Simulation summary

tetragonal RbLiSe [P4/nmm, #129], -1.2% strain applied along the [100] axis
functional: PET-OMat-S+D3(BJ) (machine-learned potential)
remark: without LO-TO splitting
top zone-centre optical mode: 362 1/cm

monoclinic AuCoS2 [P2/c, #13]
functional: PET-OMat-S (machine-learned potential)
remark: without LO-TO splitting
top zone-centre optical mode: 383 1/cm

tetragonal TaHf6 [I4/mmm, #139]
functional: DFT-PBEsol
remark: without LO-TO splitting
top zone-centre optical mode: 151 1/cm

tetragonal TiCu2Al [P4/mmm, #123]
functional: PET-OMat-S (machine-learned potential)
remark: without LO-TO splitting
top zone-centre optical mode: 277 1/cm

tetragonal Hg2Mg5S7 [I-4m2, #119]
functional: DFT-PBEsol
remark: without LO-TO splitting
top zone-centre optical mode: 397 1/cm

trigonal Zr4SnS7Se3 [P3m1, #156]
functional: PET-OMAD-S+D3(BJ) (machine-learned potential)
remark: without LO-TO splitting
top zone-centre optical mode: 347 1/cm

monoclinic K2PbCd2Te4 [C2/m, #12]
functional: MACE-MPA-0+D3(BJ) (machine-learned potential)
remark: without LO-TO splitting
top zone-centre optical mode: 149 1/cm

trigonal CdHg7S5Se3 [P3m1, #156]
functional: SevenNet-0 (machine-learned potential)
remark: without LO-TO splitting
top zone-centre optical mode: 258 1/cm

tetragonal Ca2ScTaO6 [P4/mmm, #123]
functional: SevenNet-0 (machine-learned potential)
remark: without LO-TO splitting
top zone-centre optical mode: 809 1/cm

orthorhombic Pt3Ni3Mg2 [Pmmm, #47]
functional: DFT-PBEsol
remark: without LO-TO splitting
top zone-centre optical mode: 345 1/cm

Hg3Zn5S6Se2 [P3m1]
functional: MACE-MPA-0 (machine-learned potential)
remark: without LO-TO splitting
top zone-centre optical mode: 297 1/cm

rhombohedral In7P4Sb3 [R3m, #160]
functional: MACE-MPA-0 (machine-learned potential)
remark: without LO-TO splitting
top zone-centre optical mode: 316 1/cm